reaction MoI4(g) + SiH4(g) → Mo(s) + SiI4(g) + 2 H2(g); r²SCAN+rVV10//rev-vdW-DF2 (remark: this method missed its lab check, putting depositions too far uphill); electronic energy of reaction: -1.40 eV; reaction Gibbs energy at 200 °C with all gaseous species at partial pressures of 1 bar: -1.78 eV; reaction Gibbs energy at 300 °C with all gaseous species at partial pressures of 1 bar: -1.85 eV; reaction Gibbs energy at 400 °C with all gaseous species at partial pressures of 1 bar: -1.92 eV
bixbyite yttrium oxide, $\mathrm{V_{O}}$, charge +2, atom: O with 4 Y at 2.17 to 2.50 Å, 2.9 Å from the defect; r2SCAN meta-GGA; ground-state Bader charge of O: -1.47 e; change in O Bader charge relative to the perfect crystal: 0.00 e